crystal & symmetry & case & theory & remark & result & experiment \\
\hline
CdGa2Sb2 & #65 & - & r²SCAN+D3(BJ) & - & N(E) within ~0.2 eV of E_F 0.448 states/eV per atom & - \\
MgGeSi2P4 & #82 & - & LDA & - & N(E) within ~0.2 eV of E_F 0.228 states/eV per atom & - \\
SbGaSe2Te & #6 & +4.5% uniaxial strain along [100] & LDA & - & N(E) within ~0.2 eV of E_F 0.291 states/eV per atom & - \\
α-Zr & - & -1% uniaxial strain along [11-20] & PBEsol & - & N(E) within ~0.2 eV of E_F 1.035 states/eV per atom; average v_F 3.359 10⁵ m/s; strain energy 0.610 meV/atom; axial stress under uniaxial loading (tensile positive) -0.925 GPa & - \\
TiVWGe6 & #3 & -2.4% uniaxial strain along [010] & PBE & - & N(E) within ~0.2 eV of E_F 0.452 states/eV per atom; strain energy 10.02 meV/atom; axial stress under uniaxial loading (tensile positive) -8.561 GPa & - \\
HfMoCN & #160 & on the lattice of TiMoCN & r2SCAN & - & N(E) within ~0.2 eV of E_F 0.313 states/eV per atom; average v_F 6.285 10⁵ m/s & - \\
ScNbSn4 & #97 & +1.5% biaxial strain in the (110) plane, other dimensions held & optB88-vdW & - & N(E) within ~0.2 eV of E_F 0.733 states/eV per atom & - \\
Hf2ZrTaSi4 & Pmmm & at 12 GPa & PBEsol & - & N(E) within ~0.2 eV of E_F 0.492 states/eV per atom & - \\
face-centered cubic Pd & - & - & r2SCAN & - & N(E) within ~0.2 eV of E_F 2.063 states/eV per atom; average v_F 2.924 10⁵ m/s; Voigt–Reuss–Hill shear modulus 42.16 GPa; Young's modulus (Voigt–Reuss–Hill average) 117.6 GPa; C11 217.3 GPa; C12 171.6 GPa & shear modulus 43 GPa (polycrystal, 298 K, coarse-grained, ultrasonic), Young's modulus 121 GPa (isotropic mean value), C11 227.1 GPa (single crystal, 300 K), C12 174.15 GPa (single crystal, 220 K) \\
Fe3Ni2 & #123 & - & PBE & - & N(E) within ~0.2 eV of E_F 0.690 states/eV per atom; spin polarization around the Fermi energy -39.68 %; largest on-site spin moment 2.638 Bohr magnetons & Fe0.6Ni0.4 (alloy, Fm-3m): ordered moment 2.44 μB (polycrystal, for Fe, 298 K, disordered, neutron scattering) \\
Au2MnGeS4 & #121 & - & PBEsol & - & N(E) within ~0.2 eV of E_F 0.139 states/eV per atom; spin polarization around the Fermi energy 21.42 %; largest on-site spin moment 4.062 Bohr magnetons & - \\
Pd2NiSn & #59 & - & WC & - & N(E) within ~0.2 eV of E_F 0.499 states/eV per atom & - \\
LiSc2Ga2 & #127 & -2.4% biaxial strain in the (100) plane & WC & - & N(E) within ~0.2 eV of E_F 0.779 states/eV per atom & - \\
TiTaCoAl5 & P4/mmm & - & LDA & - & N(E) within ~0.2 eV of E_F 0.585 states/eV per atom & - \\
RuAl2B6 & #166 & - & r2SCAN & - & N(E) within ~0.2 eV of E_F 0.431 states/eV per atom & - \\
Ni6InAs & #123 & -1.2% biaxial strain in the (100) plane & PBE & doubtful & N(E) within ~0.2 eV of E_F 0.619 states/eV per atom & - \\
ZrWTe8 & P422 & - & r2SCAN & - & N(E) within ~0.2 eV of E_F 0.263 states/eV per atom & - \\
Ga2AuBi3 & #191 & - & PBE & - & N(E) within ~0.2 eV of E_F 0.506 states/eV per atom & - \\
Hf2Ta2NbC5 & #166 & +2% biaxial strain in the (0001) plane, other dimensions held & PBE & - & N(E) within ~0.2 eV of E_F 0.261 states/eV per atom; strain energy 19.57 meV/atom; average in-plane normal stress (+ tensile, − compressive) 12.97 GPa & - \\
VWN2 & #166 & at 5 GPa & PBE & doubtful & N(E) within ~0.2 eV of E_F 0.768 states/eV per atom; average v_F 3.695 10⁵ m/s & - \\
L21 Ni2MgSn & - & - & r2SCAN & - & N(E) within ~0.2 eV of E_F 0.474 states/eV per atom; average v_F 6.779 10⁵ m/s & - \\
AgGaSn & #107 & - & PBEsol & - & N(E) within ~0.2 eV of E_F 0.418 states/eV per atom; average v_F 10.70 10⁵ m/s & - \\
Cd3CTe & #47 & - & SCAN & - & N(E) within ~0.2 eV of E_F 0.221 states/eV per atom & - \\
ZrVS4 & P-3m1 & +0.5% biaxial strain in the (0001) plane & PBE+D3(BJ) & doubtful & N(E) within ~0.2 eV of E_F 0.297 states/eV per atom; spin polarization around the Fermi energy 81.66 % & - \\
PtMoS4 & #10 & at 0.5 GPa & rev-vdW-DF2 & - & N(E) within ~0.2 eV of E_F 0.559 states/eV per atom & - \\
NbSe2 & - & atomically thin sheet, +1.2% biaxial strain in its plane & PBEsol & - & N(E) within ~0.2 eV of E_F 0.925 states/eV per atom; strain energy 3.976 meV/atom; mean in-plane 2D stress (positive = tensile) 1.454 N/m & - \\
InAlTe3 & #148 & - & SCAN & doubtful & N(E) within ~0.2 eV of E_F 0.015 states/eV per atom & - \\
W4TaN5 & #87 & at 3 GPa & vdW-DF2 & - & N(E) within ~0.2 eV of E_F 0.415 states/eV per atom & - \\
YPt2InBi & #129 & - & r2SCAN & - & N(E) within ~0.2 eV of E_F 0.508 states/eV per atom & - \\
rock-salt LuBi & - & -0.8% uniaxial strain along [111] & WC & - & N(E) within ~0.2 eV of E_F 0.151 states/eV per atom; average v_F 7.809 10⁵ m/s; strain energy 0.385 meV/atom; axial stress under uniaxial loading (tensile positive) -0.536 GPa & - \\
ScTaSiGe & #26 & - & PBE & - & N(E) within ~0.2 eV of E_F 0.237 states/eV per atom & - \\
MoNbSe4 & #187 & +0.8% biaxial strain in the (0001) plane & PBE+D3(BJ) & - & N(E) within ~0.2 eV of E_F 0.471 states/eV per atom; strain energy 1.439 meV/atom; average in-plane normal stress (+ tensile, − compressive) 1.584 GPa & - \\